Simulation summary

We ran DFT-r2SCAN on orthorhombic Ca$_{3}$Cu$_{4}$Si$_{4}$ (space group Immm) and found that its mean Ca Bader volume is 13.5 Å³, its mean Cu Bader volume is 17.6 Å³ and its mean Si Bader volume is 22.0 Å³. We ran DFT-r2SCAN on tetragonal LaPd$_{6}$Zn (space group P4/mmm) and found that its mean La Bader volume is 17.9 Å³, its mean Pd Bader volume is 17.3 Å³ and its mean Zn Bader volume is 11.6 Å³. When tetragonal Mg$_{5}$ZrAg$_{4}$ (space group P4/mmm) is calculated with DFT-r2SCAN, the mean Mg Bader volume is 6.9 Å³, the mean Zr Bader volume is 35.1 Å³ and the mean Ag Bader volume is 30.0 Å³. When monoclinic Sn$_{3}$IrS$_{8}$ (space group C2/m) is calculated with r²SCAN+rVV10, the mean Sn Bader volume is 15.0 Å³, the mean Ir Bader volume is 15.4 Å³ and the mean S Bader volume is 24.1 Å³.